| formula | space group | case | method | result |
|---|---|---|---|---|
| Al2InY5 | #69 | - | vdW-DF3-opt1 | DOS within ~0.4 eV of E_F 1.161 states/eV per atom |
| PtPdNi3 | C2/m | neutral Pt-on-Ni antisite (next to 5 Ni, 5 Pd and 1 Pt), 30-atom cell | r2SCAN+rVV10 | DOS within ~0.4 eV of E_F 0.990 states/eV per atom; near-E_F spin polarization -62.26 %; net μ_spin per cell 18.19 μ_B; highest spin magnetic moment among all atomic sites 0.992 μ_B |
| Sn2InY2 | #127 | neutral Sn-site vacancy (VSn), supercell size: 30 atoms | PBEsol | DOS within ~0.4 eV of E_F 0.505 states/eV per atom |
| NiCo2TiSi2 | #11 | - | TASK | DOS within ~0.4 eV of E_F 0.576 states/eV per atom |
| Pt4GeSi | P4/mmm | - | HSE06 | DOS within ~0.4 eV of E_F 0.219 states/eV per atom |
| WTa | #146 | - | PBEsol | DOS within ~0.4 eV of E_F 0.901 states/eV per atom; mixing enthalpy (reference states: Ta and W, both in space group Pm-3n) -9.933 meV per atom |
| Sc3PTe | #2 | neutral Sc-site vacancy (VSc) (site 3 of 3), supercell size: 30 atoms | HISS | DOS within ~0.4 eV of E_F 0.538 states/eV per atom |
| Sr5As3 | #193 | La-for-Sr substitution (LaSr) (14-fold site), 1/30 substitution | rev-vdW-DF2 | DOS within ~0.4 eV of E_F 0.290 states/eV per atom |
| Sn3CuCo | #186 | - | PBEsol | DOS within ~0.4 eV of E_F 0.438 states/eV per atom; ΔE_mix vs. P63/mmc Cu2Sn3 and P63/mmc Co2Sn3 -27.60 meV per atom |
| CoRhW2 | #139 | Ag-for-Rh substitution (AgRh), 1/8 substitution | HSE06 | DOS within ~0.4 eV of E_F 0.385 states/eV per atom |
| AlB2-type YB2 | P6/mmm | - | HSEsol | DOS within ~0.4 eV of E_F 0.239 states/eV per atom |
| CoZrC | #189 | neutral Co-site vacancy (VCo), supercell size: 27 atoms | PBEsol | DOS within ~0.4 eV of E_F 0.532 states/eV per atom; near-E_F spin polarization 8.15 %; net μ_spin per cell 3.631 μ_B; highest spin magnetic moment among all atomic sites 0.699 μ_B |